Calculated properties

KNaI2Cl4 in P-1 was studied in DFT-PBEsol, where its one-third of the trace of the high-frequency dielectric tensor equals 3.271 and its zero-frequency electronic refractive index (directional average) equals 1.808. Within DFT (r2SCAN), Pb3O4 in Pbam (+4.5% uniaxial strain along [010], other dimensions held) is found to have an energy relative to the unstrained structure of 9.367 meV/atom and a uniaxial stress (tension positive) of 3.585 GPa. MnGa2In6 in P-62m, no. 189 was studied in DFT (r2SCAN) (remark: doubtful), where its DOS spin polarization near EF equals -38.93 %. KIF2 in P63/mmc, no. 194 was studied in DFT (LDA), where its formation energy per atom equals -2.14 eV atom⁻¹. KCu3S2 in P-3m1 was studied in PET-OMAD-S (machine-learned potential) (remark: without LO-TO splitting), where its ω_max(Γ) equals 433 cm^-1. rock-salt BaTe in Fm-3m, no. 225 (under 0.5 GPa) was studied in B3PW91, where its calculated smallest direct gap equals 2.972 eV. LuSbO4 in C2/c, no. 15 was studied in hybrid DFT (HSE06), where its mean Sb–neighbor distance (6 nearest neighbors) equals 2.012 angstrom. Within HSE06+D3(BJ), AuAlS2 in R-3m, no. 166 is found to have a calculated smallest direct gap of 3.031 eV and a directionally averaged hole effective mass (harmonic mean) of 0.575 m0. Within WC, VFe3 in Pm-3m, no. 221 (remark: doubtful) is found to have a net magnetization of 0.89 μB per atom. SrMgPtGe2 in I-4m2, no. 119 was studied in PET-OMat-S (machine-learned potential), where its lowest zone-centre optic mode frequency (negative when imaginary) equals 75.70 cm^-1. VRuCoSi3 in R3m was studied in DFT (r2SCAN), where its mean atomic volume equals 14.0 Å³ per atom. Within HISS, stannite Ag2CoSnS4 is found to have a mean atomic volume of 22.9 Å³ per atom. Within DFT (r2SCAN), PtPd2 in Cmcm, no. 63 (remark: without LO-TO splitting) is found to have an ω_max(Γ) of 214 cm^-1. YScIn2N4 in R-3m, no. 166 (+1.6% axial strain in the [0001] direction) was studied in DD-r2SCANH, where its calculated band gap equals 3.07 eV. Au2O3 in Fdd2 was studied in hybrid DFT (HSE06), where its calculated band gap equals 2.47 eV. Within optB86b-vdW, Ra2LaOsO6 in Fm-3m, no. 225 (remark: not the ground state) is found to have a calculated band gap of 0.00 eV.